Computed values

Crystal	Space group	System	Theory	Result
Co7Ir3 intermetallic	Amm2	-	DFT (r2SCAN)	mean atomic volume 12.1 A^3/atom
Hg3 S2 Se1	Cc	start: HSE06	GW (G₀W₀@HSE06)	calculated band gap 0.24 eV
Ba3 Nb1 O13 Sc4 Sr2	P4/mmm	-	DFT (r2SCAN)	surface energy of the most stable facet and termination 0.44 J m⁻²; Φ (lowest-energy face, lowest-energy termination) 1.22 eV
Al2 Ca1 Li2 Mg1 N4	P-1	-	r²SCAN+U ΔSCF, scaled to measurement	est. first 4f-to-5d transition energy of Ce(III) in absorption 1.87 eV